First-principles data

LAK on r2SCAN geometries run on amorphous oxide with a metal composition of In:Ga:Zn = 5:1:3, O vacancy (charge +1; the missing O was bonded to 3 In and 1 Zn; nearest metals Zn at 1.9 Å, In at 2.1 Å, In at 2.2 Å, In at 2.8 Å and Zn at 3.0 Å) (remark: not checked against measurements; a learned potential made the glass; it may ionize in a larger cell; this form is never the stable one in HSE06) finished: standard deviation of the whole ESR pattern from In, Ga and H hyperfine splittings = 155.8 mT, standard deviation of the whole ESR pattern from In, Ga and H hyperfine splittings (without the nucleus that adds most) = 29.1 mT, participation ratio of the spin (as a share of a cell of about 170 atoms) = 0.081
r2SCAN+rVV10 run on single Mo adatom on Sb-substituted Ru(0001) (Sb in 1/4 of the top layer) (remark: this method missed its lab check on metal adatoms; the program warned about an electronic state; the slab's magnetism may be an artefact; the added element's arrangement is assumed) finished: adsorption energy from the free atom (negative if bound) = -4.075 eV
rev-vdW-DF2 run on a 6-atom Ru cluster on bare wurtzite ZnO(10-10), lowest form found, unreacted with the surface (remark: the same calculation in r2SCAN+rVV10 missed its lab check; rests on an intact structure that is metastable against reacting with the surface) finished: binding energy per atom against isolated adatoms (positive if bound) = 2.61 eV, energy to detach one atom as an isolated adatom = 3.93 eV, energy to split into adsorbed clusters of 4 and 2 atoms = 4.37 eV
r²SCAN run on O vacancy (V_O) in an MIM stack of amorphous HfO2 with W(110) electrodes, amorphous HfO2 region, 9.6 Å away from the last atomic plane of the electrode at interface 1, bonded to 2×Hf, 8.8×10¹³ cm⁻² (remark: one site in one model; only metastable here; not checked against measurements) finished: formation energy at the electrode's Fermi level (against O2 molecules) = 6.61 eV, scavenging energy to move this site's O into the electrode (negative if favourable) (between the electrode's inner atoms) = 6.79 eV, energy to move this site's O to the nearer interface (negative if favourable) = 2.11 eV
GGA-PBEsol run on rutile phase of TiO2, (111) film, in-plane lattice fixed 25% of the way from stress-free to that of IrO2, C2/m structure (remark: not checked against measurements; its symmetry isn't settled) finished: strain energy relative to the stress-free cell = 1.8 meV per formula unit, mean in-plane stress (positive if tensile) = -0.5 GPa, strain imposed on the film's plane through the basal lattice constant (positive if tensile) = -0.66 %, strain imposed on the film's plane through lattice constant c (positive if tensile) = 1.83 %
HSE run on β-Ga2O3 in C2/m, interstitial F, charge -1 finished: distance from F to O (the 4th to 5th nearest O) = 2.42 Å, stretching force constant between F and O (the 4th to 5th nearest O) = 4.8 eV/Å², distance from F to O (the 6th nearest O) = 2.44 Å, stretching force constant between F and O (the 6th nearest O) = 4.8 eV/Å²
ωB97M-V with measured sublimation enthalpies run on the reaction Mo((CH3)3CN)2Cl2(g) + CH3CH2OH(g) → Mo(s) + 2 CH3C(CH3)NH(g) + CH3CHO(g) + C2H4(g) + 2 HCl(g) (remark: this method missed its lab check) finished: reaction enthalpy at 298 K = 2.24 eV
PBE0-D3(BJ)//ωB97X-D3(BJ) run on gaseous CFCl2I, name: dichlorofluoroiodomethane (remark: not checked against measurements) finished: vertical electron affinity = 0.56 eV, adiabatic electron affinity = 1.68 eV, anion vertical detachment energy = 2.78 eV
r2SCAN-D4//ωB97X-D3(BJ) run on the gas-phase dissociation FeS → Fe + S (remark: not checked against measurements) finished: bond dissociation energy at 0 K = 3.91 eV
transition-state theory on r2SCAN+rVV10 run on otherwise H-terminated Si(001)-(2×1) with rebonded SB steps, reaction Ge2H6(g) → GeH3* + GeH3* (dissociative adsorption) at the two atoms of the upper terrace's last dimer (bare Si and bare Si), surface cell area 4.73 nm² (remark: this method missed its lab check on barriers) finished: log10 of the rate constant of crossing the barrier in s⁻¹ (from the adsorbed state, 800 °C) = 10.3, log10 of the rate constant of crossing the barrier in s⁻¹ (from the adsorbed state, 1000 °C) = 10.6
LC-ωPBE-D3(BJ)/SMD//B3LYP-D4 with no outer waters run on the aqueous equilibrium [Cu(H2O)6]²⁺ + C2H3N ⇌ [Cu(C2H3N)(H2O)5]²⁺ + H2O, ligand, in any protonation state: acetonitrile (remark: the same calculation in ωB97M-V/SMD missed its lab check; the method's mean absolute error on like measurements is 8.8 log units) finished: log10 of the binding constant at 25 °C = 1.3
ωB97M-V without VV10//ωB97X-D3(BJ) run on gaseous SnMe3Br, name: bromotrimethyltin finished: dipole moment = 3.26 D
ωB97M-V/SMD//B3LYP-D4 run on rupture of the silicon–oxygen bond of the low-k organosilicate model compound Si(CH3)3-OSiH3 by the HF2⁻ anion in an aqueous medium, 3 additional explicit waters, etchant concentration 1 mol/L, direct mechanism with no adduct formation, alternative to the lowest-energy path located (remark: this method missed its lab check) finished: Gibbs energy barrier at 25 °C (largest rise from the reactants or any minimum reached first) = 86.4 kJ/mol
PBE0-D3(BJ) run on gas-phase reaction BMe3(AsH3) → BMe3 + AsH3 (remark: a ligand is only loosely held) finished: B-As distance to the leaving ligand in the reactant = 3.572 Å, total Wiberg-Mayer bond order to the leaving ligand = 0.02, Bader charge on the leaving ligand in the reactant = 0.01 e, electronic dissociation energy to unrelaxed fragments = 10 kJ/mol
CCSD(T)//ωB97X-D3(BJ) run on dissociative ionization of gaseous PtCl by electron impact to give Pt + Cl⁺ + 2 e⁻ (remark: not checked against measurements; a ground state's spin is unsure) finished: thermochemical threshold energy at 0 K = 16.15 eV
ωB97M-V//ωB97X-D3(BJ) run on gas-phase reaction MoOF4 + cyclo[NHSiH2NHSiH2] → MoO(NHSiH2NHSiH2F)F3, second reactant: a molecular model of a silazane ring of two Si; surface modeled: silicon nitride (remark: not checked against measurements; the new group bends back onto the metal, which a surface may not allow; a structure keeps a stray imaginary mode) finished: reaction enthalpy at 298 K = -165.6 kJ/mol, Gibbs energy of reaction at 100 °C and 1 bar = -105.7 kJ/mol, Gibbs energy of reaction at 200 °C and 1 bar = -89.0 kJ/mol, Gibbs energy of reaction at 300 °C and 1 bar = -72.4 kJ/mol, Gibbs energy of reaction at 400 °C and 1 bar = -55.9 kJ/mol
rev-vdW-DF2//r2SCAN+rVV10 run on β-ZrF4(100) surface, reaction Zr* + 4 F* + SiBr4(g) → Zr vacancy + ZrF3Br(g) + SiFBr3(g) at a top Zr atom (originally bonded to 6 F), surface unit cell of 1.54 nm² (remark: r2SCAN+rVV10 missed its lab check on which materials etch) finished: overall reaction energy per atom removed = 2.31 eV
transition-state theory on rev-vdW-DF2//r2SCAN+rVV10 run on bare CoSi2(111), ending in a Si-Co-Si trilayer, reaction BuSH → C4H8* + HS* + H* (in which further bonds part too; BuSH = butanethiol), 1.10 nm² cell, gas at 10 Pa (remark: this method missed its lab check on sticking probabilities; a by-product's leaving isn't counted; a structure isn't fully relaxed; other bonds change too; the product can fall back, so it assumes a further step that takes 1 s; with estimated vibrations) finished: log10 of the net rate per site in s⁻¹, ignoring competing reactions (150 °C) = -0.4, log10 of the net rate per site in s⁻¹, ignoring competing reactions (250 °C) = -3.0, log10 of the net rate per site in s⁻¹, ignoring competing reactions (350 °C) = -4.8, log10 of the net rate per site in s⁻¹, ignoring competing reactions (450 °C) = -6.1
r²SCAN run on B2 RuAl in Pm-3m, Re on Ru's site (remark: not checked against measurements) finished: isotropic principal value of the elastic dipole (positive if it expands the crystal) = 3.0 eV
r²SCAN run on amorphous In-Zn-O with In:Zn = 1:2, Zn atom (neighbours O at 1.90, 1.92 and 1.96 Å; nearest metal In at 2.86 Å; 3.41 Å from the defect) at an O vacancy holding one H (charge 0; as H on metal; the missing O was bonded to 4 Zn; nearest metals Zn at 1.7 Å, Zn at 1.8 Å, Zn at 2.3 Å, Zn at 3.2 Å and Zn at 3.4 Å) (remark: a learned potential made the glass; this form is never the stable one in HSE06) finished: net s spin on the atom (in its PAW sphere) = -0.005 electrons, net p spin on the atom (in its PAW sphere) = -0.001 electrons, net d spin on the atom (in its PAW sphere) = 0.018 electrons
r2SCAN+rVV10 run on surface-hydroxylated m-HfO2(-111) (2.3 OH_t and 2.3 OH_br per nm²), surface Hf atom (bonded to 7 O; 1.8 Å below the adsorbate-free surface's top heavy atom) beside intact adsorbed HfCl4, surface concentration Γ = 0.76 nm⁻² (remark: partly dissociated, with a bond stretched by over 18%; at best metastable, as a reacted form is lower; a bond of the surface opens) finished: shortest bond length Hf-O = 2.06 Å, longest bond length Hf-O = 2.25 Å
DD-PBE0 on r2SCAN geometries run on an extra Zn atom in organosilicate glass (SiCOH) with CH2 as a quarter of its bridges, Fermi level at mid-gap (remark: not checked against measurements; the glass is a bond-switching model; no lower charge was tried) finished: most stable charge state = 0.00 e
r2SCAN+rVV10 run on amorphous Si46N32C26H28 (SiCN:H, [H] = 21 at.%), one Cl2 molecule, energetically preferred site in one glass model, centered 1.77 Å from the nearest atom of the unperturbed network, closest approach Cl–H at 1.93 Å, guest at rest (remark: the glass is a bond-switching model; for the intact gas, which may also react with the glass) finished: Bader charge of the molecule = -0.29 e, bond length in the molecule = 2.118 Å, largest displacement of an atom of the glass = 0.58 Å, strain energy of the glass = 0.60 eV
r2SCAN-D4//ωB97X-D3(BJ) run on gaseous Ni(NH2), name: amidonickel (remark: not checked against measurements; the double hybrid and the other functionals disagree) finished: adiabatic ionization energy = 7.58 eV
r2SCAN on r2SCAN+rVV10 geometries run on a-Al2O3 (7.2 OH/nm²), surface O atom (bonded to 2 Al; 4.9 Å below the adsorbate-free surface's top heavy atom) beside reacted W(NtBu)2(NMe2)2 (turned into C12H31N4W (with H from the slab, on O)), surface concentration Γ = 0.45 nm⁻² (remark: one small patch, and a learned potential made the glass; the surface is metastable, as it has a lower form; other products may be lower) finished: Bader charge of O (ground state) = -1.64 e, Bader charge of O (with the core hole, counting its charge) = -0.91 e
ωB97M-V/SMD//B3LYP-D4 run on the aqueous cleavage of the B-F bond of [B(OH)3-F]⁻ by water (helped by HF), 3 further explicit waters, etchant at 1 mol/L, dissociative path (remark: this method missed its lab check) finished: Gibbs energy barrier at 25 °C (largest rise from the reactants or any minimum reached first) = 34.8 kJ/mol, log10 of the Eyring rate per bond in s⁻¹ (25 °C, 1 mol/L of etchant) = 6.7, log10 of the second-order Eyring rate constant per bond in L mol⁻¹ s⁻¹ (25 °C, dilute limit) = 6.7
DD-r2SCAN run on cubic boron arsenide in #216, B vacancy, most favourable atomic arrangement for each defect charge (remark: the spin is unsure; not checked against measurements) finished: transition level above valence band (-1/-2) = 1.17 eV, pressure coefficient of the transition level's height above the valence band (-1/-2) = 0 meV/GPa, pressure coefficient of the transition level's depth below the conduction band (-1/-2) = -7 meV/GPa
r²SCAN run on amorphous oxide with a metal composition of In:Ga:Zn = 2:1:1, In atom (bonded to 6 O at 2.10 to 2.35 Å), quenched structure 5, no defects (remark: such values missed their lab check, which had only other elements; a learned potential made the glass; the sign means little, as η is near 1) finished: quadrupole coupling C_Q of ¹¹⁵In = 209 MHz, field-gradient asymmetry η = 0.91
ωB97M-V//ωB97X-D3(BJ) run on gaseous In(allyl)3, name: tris(allyl)indium finished: C 2p share of the orbital emptied by vertical ionization = 86 %, In 5p share of the orbital emptied by vertical ionization = 6 %, root-mean-square radius of the orbital emptied by vertical ionization = 2.5 Å
ωB97M-V//PBE0-D3(BJ) run on the gas-phase reaction S(OEt)2 → S(OH)(OEt) + C2H4 (remark: not checked against measurements) finished: reaction enthalpy at 298 K = 70.6 kJ/mol, Gibbs energy of reaction at 298 K and 1 bar = 22 kJ/mol, Gibbs energy of reaction at 500 K and 1 bar = -13 kJ/mol, Gibbs energy of reaction at 700 K and 1 bar = -48 kJ/mol
scalar-relativistic Hartree-Fock run on Rb + Pd system (two neutral atoms in free space), lowest electronic state found, unrestricted calculation (remark: unlike r2SCAN's) finished: net number of unpaired spins (0.4 Å apart) = 3, net number of unpaired spins (0.5 Å apart) = 3
CCSD(T)//ωB97X-D3(BJ) run on the gas-phase dissociative ionization e⁻ + SeMeBr → SeMe⁺ + Br + 2 e⁻ (remark: not checked against measurements) finished: thermochemical threshold energy at 0 K = 11.00 eV